According to r2SCAN, YMg7 (P-6m2) has a formation energy from the elements of 0.00 eV/atom.

According to r2SCAN, BaGeO3 (P212121) has a r2SCAN electronic dielectric constant of 3.07.

According to r2SCAN, hafnium pyrophosphate (#2) (remark: without LO-TO splitting) has a top zone-centre optical mode of 1291 1/cm.

According to r2SCAN, trisodium phosphate (#161) has a net magnetic moment μ of 0.00 Bohr magnetons per atom.

At the r2SCAN level, Li$_4$ON$_2$ (#123) shows a K$_0$ of 68 GPa.

According to r2SCAN, Ti$_4$Os$_3$ (#148) has a ρ$_{calc}$ of 12.16 g/cm^3, a decomposition energy (negative if stable) of 10 meV atom⁻¹, an energy of cohesion of 6.85 eV/atom and a total density of states (TDOS) at E$_F$ of 0.33 per eV per atom.

At the DD-r2SCANH with spin-orbit coupling level, ZnGa$_2$SnP$_4$ (#121) shows a calculated band-gap energy of 2.04 eV.

At the r2SCAN+rVV10 level, KAgSe$_2$ (#127) shows a ρ$_{calc}$ of 4.70 g/cm^3, a decomposition energy (negative if stable) of 79 meV atom⁻¹ and an energy of cohesion of 2.94 eV/atom.